Simulation summary

When ScTiPt2 (Pmmn) is calculated with r²SCAN, the total magnetic moment per atom is 0.0 Bohr magnetons per atom.

We ran r²SCAN+rVV10 on Ag2Pb2O3 (I4/mmm) and found that its total magnetic moment per atom is 0.0 Bohr magnetons per atom.

We ran r²SCAN on GaHfHO3 (Pbca) and found that its total magnetic moment per atom is 0.0 Bohr magnetons per atom.

We ran r²SCAN on Pt2Al3Si (P4/nmm) and found that its total magnetic moment per atom is 0.0 Bohr magnetons per atom.

When NdYSc2O6 (Pmc21) is calculated with r²SCAN (remark: 4f moments left out), the total magnetic moment per atom is 0.0 Bohr magnetons per atom.

We ran r²SCAN on ordered Rb0.75K0.25BF4 (Pm) and found that its total magnetic moment per atom is 0.0 Bohr magnetons per atom.

We ran r²SCAN on chalcopyrite MgSiAs2 (I-42d) and found that its total magnetic moment per atom is 0.0 Bohr magnetons per atom.

When Ti4MoNi3 (Im-3m) is calculated with r²SCAN (remark: the magnetic order is undecided), the total magnetic moment per atom is 0.2 Bohr magnetons per atom.